DFT results

amorphous InGaZnO4 (cooled at 270 K/ps), O atom (bonded to 3 In and 1 Zn; to 3 In and 2 Zn without the defect; 3.16 Å from the defect) at an O vacancy (charge 0; the missing O was bonded to 2 In and 2 Zn; nearest metals In at 1.4 Å, Zn at 2.0 Å, Zn at 2.0 Å, Zn at 3.3 Å and Ga at 3.3 Å) | HSE06 on r2SCAN geometries (remark: such values missed their lab check; a learned potential made the glass; the structure isn't a minimum in HSE06; includes a lasting rearrangement of the glass) | electric quadrupole coupling constant C_Q of the O-17 nucleus -1.96 MHz